First-principles data

Within HSE06 hybrid DFT, Ti4PdInC2 in P-6m2, no. 187 is found to have a calculated band gap Eg of 0.0 eV.
Within GGA-PBEsol, IrPtCu6 in P4/mmm, no. 123 is found to have a lowest zone-center optical phonon frequency (negative if imaginary) of 91.41 cm⁻¹, an ab-plane electron-phonon resistivity at 300 K of 8.389 μΩ·cm, a c-axis ρe-ph at 300 K of 7.763 μΩ·cm, a total EPC strength λ of 0.222 and an electron mean free path (EMFP) at 300 K of 11.81 nm.
FeCu4S4 in I-42m, no. 121 was studied in r2SCAN meta-GGA, where its mean atomic volume equals 17 Å³ per atom.
Within HSE06 hybrid DFT, CaNiMnGe2 in I-4m2, no. 119 is found to have a density of states N(E) averaged over approximately EF ± 0.2 eV of 0.366 states/eV per atom, a spin polarization around the Fermi energy of 14.37 % and a highest spin magnetic moment among all atomic sites of 4.090 μB.
NaLi2AlF6 in R-3 was studied in r2SCAN meta-GGA, where its effective mass of electrons equals 0.64 m_0.
Within HSE06 hybrid DFT, NiCuIn4 in P4/mmm, no. 123 (at 3 GPa) is found to have a calculated band gap Eg of 0.0 eV.
HfNi6Sn in P-6m2 was studied in GGA-PBEsol, where its B0 equals 196 GPa.
Within r2SCAN meta-GGA, Ta7Pt in I4/mmm, no. 139 (-0.5% uniaxial strain along [100]) is found to have a mean atomic volume of 17 Å³ per atom.
Rb3AlGa2Bi3H3 in R3, no. 146 was studied in HISS+SOC, where its calculated band gap Eg equals 0.3 eV.
Zr4AgAu3Zn4 in Imm2 was studied in r2SCAN meta-GGA, where its formation energy from the elements equals -0.4 eV atom⁻¹.
CsKLi2Sn2S4 in Cm, no. 8 was studied in vdW-DF-cx (remark: doubtful: it includes the strain energy of another functional's geometry), where its formation energy from the elements equals -1.1 eV atom⁻¹.
NaGaSeTe in I212121 was studied in SevenNet-0 (machine-learned potential), where its B0 equals 19 GPa.
Within HSE12, Na4CaSb2 in R-3m, no. 166 is found to have a calculated minimum direct band gap of 1.546 eV.
Zn2SeTe in I-42d, no. 122 was studied in HSE06 hybrid DFT, where its calculated minimum direct band gap equals 2.212 eV and its hole effective mass mh* harmonically averaged over directions equals 0.328 m_0. Experimentally, ZnSe0.5Te0.5 (alloy, F-43m) has a band gap of 2.12 eV.
Within DFT-LDA, FeIr4Ge3 in P4/mmm (remark: doubtful: it includes the strain energy of another functional's geometry) is found to have a formation energy from the elements of 0.0 eV atom⁻¹.
KAlGeO4 in I-4, no. 82 was studied in SevenNet-0+D3(BJ) (machine-learned potential), where its B0 equals 51 GPa.